First-principles data

double perovskite Sr₂CaMoO₆ by r2SCAN meta-GGA => bulk modulus K 126 GPa